Ba8Hf3Sb4O24 in Cmmm by r2SCAN meta-GGA → B0 137 GPa
Hf5Al3C in P6_3/mcm by r2SCAN meta-GGA → B0 124 GPa
PdBi3 in C2/c by r2SCAN meta-GGA → B0 65 GPa
Ba3Pd2 in R-3 by r2SCAN meta-GGA → B0 21 GPa
W7PoO24 in P-1 by r2SCAN+U → B0 55 GPa
TaMnAl5Si in P4/mmm by r2SCAN meta-GGA → B0 123 GPa
SrCa(O2)2 in C2/m by r2SCAN meta-GGA → B0 76 GPa
Na2Ag3MgTe4 in P-3m1 by r2SCAN meta-GGA → B0 30 GPa
RbZnHTe in P2_1/m by r2SCAN meta-GGA → B0 14 GPa
HfTa2C2 in R-3m by r2SCAN meta-GGA → B0 261 GPa
Ge3Sb4O12 in I-43d by r2SCAN meta-GGA → B0 37 GPa
ordered MoTe1.5Se0.5 in P3m1 by r2SCAN+rVV10 → B0 42 GPa